## the reactant complex of the gas-phase ligand exchange TaH2Cl3 + AlH3 → TaH3Cl2 + AlH2Cl, singlet
PW6B95-D3(BJ)//ωB97X-D3(BJ) results
remark: not checked against measurements
ΔH(298 K) relative to separated reactants: -146.8 kJ mol⁻¹

## post-reaction complex of the ligand exchange RhCl3 + SiH(CH3)3 → RhHCl2 + SiCl(CH3)3 in the gas phase, spin singlet
ωB97M-V//ωB97X-D3(BJ) results
remark: not checked against measurements; a ground state's spin is unsure
ΔH(298 K) relative to separated reactants: -211.6 kJ mol⁻¹

## reactant complex of the gas-phase protolysis Pt(CH3)2(cod) + HBr → Pt(CH3)(cod)Br + CH4, singlet; cod: 1,5-cyclooctadiene
PBE0-D3(BJ)//ωB97X-D3(BJ) results
remark: not checked against measurements
ΔH(298 K) relative to separated reactants: -36.4 kJ mol⁻¹

## product complex of the gas-phase ligand exchange Cu(hfac)(cod) + AlH3 → CuH(cod) + AlH2(hfac), singlet; cod: 1,5-cyclooctadiene, hfac: hexafluoroacetylacetonate
r2SCAN-D4//ωB97X-D3(BJ) results
remark: not checked against measurements
ΔH(298 K) relative to separated reactants: -200.3 kJ mol⁻¹

## an intermediate of the gas-phase ligand exchange WHBr4 + BH3 → WH2Br3 + BH2Br, doublet, with both the old and the new bonds
ωB97M-V//ωB97X-D3(BJ) results
remark: not checked against measurements; strong spin-orbit coupling is left out
ΔH(298 K) relative to separated reactants: -78.8 kJ mol⁻¹

## the reactant complex of the gas-phase abstraction MoO2Cl2 + GeH3 → MoO2Cl + GeH3Cl, doublet
ωB97M-V//ωB97X-D3(BJ) results
remark: not checked against measurements
ΔH(298 K) relative to separated reactants: -17.6 kJ mol⁻¹

## gas-phase complex formed between TaI5 and HN(CH3)2 before protolysis releases HI and leaves Ta(N(CH3)2)I4, spin singlet
PBE0-D3(BJ)//ωB97X-D3(BJ) results
remark: not checked against measurements
ΔH(298 K) relative to separated reactants: -107.4 kJ mol⁻¹

## product complex of the gas-phase ligand exchange MoCp2Cl2 + Al(CH3)3 → Mo(CH3)Cp2Cl + Al(CH3)2Cl, spin singlet
ωB97M-V//ωB97X-D3(BJ) results
remark: not checked against measurements; spin-contaminated
ΔH(298 K) relative to separated reactants: -167.5 kJ mol⁻¹

## intermediate of the gas-phase protolysis PtCl2(CO)2 + CH3C(O)OH → Pt(CH3C(O)O)Cl(CO)2 + HCl, S = 0, reacting bonds present: only the original H-O and the newly formed Pt-O
PBE0-D3(BJ)//ωB97X-D3(BJ) results
remark: not checked against measurements
ΔH(298 K) relative to separated reactants: 20.9 kJ mol⁻¹

## the reactant complex of the gas-phase protolysis Si(CH3)2(OH)2 + H2O → Si(CH3)(OH)3 + CH4, singlet
PW6B95-D3(BJ)//ωB97X-D3(BJ) results
remark: not checked against measurements
ΔH(298 K) relative to separated reactants: -24.4 kJ mol⁻¹

## intermediate of the gas-phase ligand exchange YCp3 + AlH3 → YHCp2 + AlH2Cp, on the singlet surface, new bonds made with the old ones still present
r2SCAN-D4//ωB97X-D3(BJ) results
remark: not checked against measurements
ΔH(298 K) relative to separated reactants: -99.8 kJ mol⁻¹

## reaction intermediate of TiH3Cl + BH3 → TiH4 + BH2Cl (ligand exchange, gas phase), on the singlet surface, new bonds made with the old ones still present
ωB97M-V//ωB97X-D3(BJ) results
remark: not checked against measurements
ΔH(298 K) relative to separated reactants: -81.3 kJ mol⁻¹